hexagonal La₃TaSe₃S₄ (P6₃, hexagonal) was studied in r2SCAN, where its net magnetic moment μ equals 0.00 μB/atom.
trigonal TiNb₁₀VB₂₄ (P-3m1, trigonal) was studied in r2SCAN, where its net magnetic moment μ equals 0.00 μB/atom.
Within r2SCAN, Sc4CoIr (F-43m) (remark: the magnetic order is undecided) is found to have a net magnetic moment μ of 0.07 μB/atom.
Within r2SCAN, orthorhombic W₄GeSi₅ (Pmma, orthorhombic) is found to have a net magnetic moment μ of 0.00 μB/atom.
Within r2SCAN, rhombohedral HfSnO₃ (R-3, rhombohedral) is found to have a net magnetic moment μ of 0.00 μB/atom.
tetragonal Nd₇O₈Te₂ (I4mm, tetragonal) was studied in r2SCAN+D4 (remark: 4f moments left out; the magnetic order is undecided), where its net magnetic moment μ equals 0.04 μB/atom.
Within vdW-DF3-opt2, monoclinic KNH₂ (P2₁/m, monoclinic) is found to have a net magnetic moment μ of 0.00 μB/atom.
Within r2SCAN, hexagonal SrTa₄O₁₁ (P6₃22, hexagonal) is found to have a net magnetic moment μ of 0.00 μB/atom.
Within HSEsol, tetragonal BaMg₁₆Zn₁₅Te₃₂ (I-42m, tetragonal) is found to have a net magnetic moment μ of 0.00 μB/atom.
orthorhombic RhPtSiAs (Pmn2₁, orthorhombic) was studied in r2SCAN, where its net magnetic moment μ equals 0.00 μB/atom.
Within r2SCAN, monoclinic Na₂Dy₂Cu₄Sc₂S₉ (C2/m, monoclinic) (remark: 4f moments left out) is found to have a net magnetic moment μ of 0.00 μB/atom.
Within r2SCAN, orthorhombic NiB (Cmcm, orthorhombic) is found to have a net magnetic moment μ of 0.00 μB/atom.
monoclinic BaGa₄Se₇ (Pc, monoclinic) was studied in r2SCAN+rVV10, where its net magnetic moment μ equals 0.00 μB/atom.
ZnGeI4 (Cmcm) was studied in r2SCAN, where its net magnetic moment μ equals 0.00 μB/atom.
monoclinic Na₂ScInSe₄ (P2/m, monoclinic) was studied in r2SCAN, where its net magnetic moment μ equals 0.00 μB/atom.
CsRh4Ge3 (P4/mmm) was studied in PBEsol, where its net magnetic moment μ equals 0.00 μB/atom.
triclinic K₅Pb₃CuI₁₂ (P1, triclinic) was studied in HSEsol, where its net magnetic moment μ equals 0.00 μB/atom.
Within r2SCAN, hexagonal KZr₂O₂N (P6₃/mmc, hexagonal) is found to have a net magnetic moment μ of 0.00 μB/atom.
Within r2SCAN, Tm3Rh4Ge13 (Pm-3n) (remark: 4f moments left out) is found to have a net magnetic moment μ of 0.00 μB/atom.
chalcopyrite GaAlAs₂ (I-42d, tetragonal) was studied in r2SCAN, where its net magnetic moment μ equals 0.00 μB/atom.
Within r2SCAN, trigonal LiSc₂Hf₄Hg₂B₁₂ (P-3m1, trigonal) is found to have a net magnetic moment μ of 0.00 μB/atom.
Within r2SCAN+rVV10, CaMg4Se5 (I4/m) is found to have a net magnetic moment μ of 0.00 μB/atom.
Within HSE06, tetragonal CaRhO₃ (I4/m, tetragonal) (remark: the magnetic order is undecided) is found to have a net magnetic moment μ of 0.20 μB/atom.
monoclinic Ta₃MoS₈ (Pm, monoclinic) was studied in r2SCAN+rVV10 (remark: the magnetic order is undecided), where its net magnetic moment μ equals 0.07 μB/atom.
cubic Ba₂InNbO₆ (Fm-3m, cubic) was studied in r2SCAN, where its net magnetic moment μ equals 0.00 μB/atom.
Within r2SCAN, tetragonal PtInSn (P4/mbm, tetragonal) is found to have a net magnetic moment μ of 0.00 μB/atom.
hexagonal ScMo₂In₂C₂ (P6₃/mmc, hexagonal) was studied in r2SCAN, where its net magnetic moment μ equals 0.00 μB/atom.
monoclinic PtTe₄ (P2/m, monoclinic) was studied in r2SCAN+rVV10, where its net magnetic moment μ equals 0.00 μB/atom.
Within r2SCAN, monoclinic SnB₃O₆ (P2, monoclinic) is found to have a net magnetic moment μ of 0.00 μB/atom.
Within r2SCAN, rhombohedral ScHf₂N (R-3m, rhombohedral) is found to have a net magnetic moment μ of 0.00 μB/atom.
Within r2SCAN, Ba4Sr4Y4Al3SiO17N2F (P1) is found to have a net magnetic moment μ of 0.00 μB/atom.
Within r2SCAN+rVV10, orthorhombic Ra₂PdO₃ (Immm, orthorhombic) is found to have a net magnetic moment μ of 0.00 μB/atom.